Simulation summary

clean TiN(100) slab, surface N atom (bonded to 5 Ti, and to Ru of the adsorbate; 0.1 Å below the adsorbate-free surface's top heavy atom) beside intact adsorbed RuO4, coverage 0.86 per nm² by r2SCAN+rVV10 (remark: partly dissociated, with a bond stretched by over 18%) → shortest N–Ti bond length 1.98 Å, longest N–Ti bond 2.21 Å, N–Ru bond length to the adsorbate 1.98 Å